Calculated properties

Q: What does r2SCAN meta-GGA give for BaSrRh3Au (R3m)?
A: The density is 9.90 g/cm³, the energy above competing phases is 45 meV/atom, the cohesive energy is 4.29 eV/atom and the states at Fermi level is 0.47 per eV per atom.

Q: What does r2SCAN+D4 give for LiCuGe3Te4 (P3m1)?
A: The energy of formation is -0.17 eV per atom.

Q: What does r2SCAN meta-GGA give for tetragonal NiCo4 (P4/mmm)?
A: The shear modulus is 67 GPa and the Young's modulus is 181 GPa.

Q: What does r2SCAN meta-GGA give for orthorhombic BaB2Se6 (Cmce)?
A: The bulk modulus is 25 GPa.